{"formula": "Mo3W5", "sg": "I-4m2", "case": "on the lattice of Nb3W5", "xc": "r2SCAN meta-GGA", "average DOS within approximately ±0.2 eV of the Fermi level [states/eV per atom]": 0.474}
{"formula": "MgScInGa", "sg": "Pmmm", "xc": "PET-OMat-S (machine-learned potential)", "K_0 [GPa]": 61}
{"formula": "Sr2Mg2PdPtSi4", "sg": "C222", "case": "+2.25% biaxial strain in the (100) plane", "xc": "PET-OMat-S (machine-learned potential)", "remark": "without LO-TO splitting", "highest phonon wavenumber at q = 0 (without LO–TO splitting) [1/cm]": 347}
{"formula": "ScCdAg2", "sg": "P4mm", "xc": "SevenNet-0 (machine-learned potential)", "remark": "doubtful: it relaxed to a cell whose proportions differ from the given one's by over 8%", "C44 [GPa]": 27.82, "Poisson's ratio (Hill)": 0.407}
{"formula": "Cs4GaI5", "sg": "I4", "xc": "GGA-PBEsol", "remark": "doubtful", "m_e* [mₑ]": 0.73}
{"formula": "PtS2Cl2", "sg": "C2/m", "case": "+2.4% uniaxial strain along [010]", "xc": "HSE06+D3", "lowest optical phonon frequency at Γ (imaginary shown as negative) [1/cm]": 100.5}
{"formula": "zinc-blende ZnSe", "sg": "F-43m", "case": "at 2 GPa", "measured": "ZnSe (cubic, F-43m) at ambient pressure: static permittivity 9.1 (300 K)", "xc": "GGA-PBEsol", "low-frequency dielectric constant": 9.9}
{"formula": "Ga2PBi", "sg": "I-42d", "xc": "GGA-PBEsol", "enthalpy of formation [eV atom⁻¹]": -0.13}
{"formula": "ordered TiMoS2.5Se1.5", "sg": "P3m1", "case": "+1.12% shear strain between [11-20] and [1-100]", "xc": "GFN1-xTB (tight binding)", "remark": "doubtful: the gap is so narrow that the bands may be crossed or inverted", "calculated band gap [eV]": 0.11}
{"formula": "K2ScRuO6", "sg": "Amm2", "xc": "GGA-PBEsol", "enthalpy of formation [eV atom⁻¹]": -1.69}
{"formula": "ordered PbZnS1.5Se0.5", "sg": "P3m1", "xc": "WC", "directionally averaged hole effective mass (harmonic mean) [mₑ]": 0.596}
{"formula": "CdHgTe2", "sg": "Pmm2", "xc": "r2SCAN meta-GGA", "lowest optical phonon frequency at Γ (imaginary shown as negative) [1/cm]": 18.13}